DFT results

Compound & Space group & Theory & Remark & Energy of mixing ΔE_mix (reference states: K6ZnSe4 and Cs6ZnSe4, both in space group P63mc) [meV per atom] \\
\hline
Cs3K3ZnSe4 & P63mc & rSCAN & doubtful: it includes the strain energy of another functional's geometry & 23.09 \\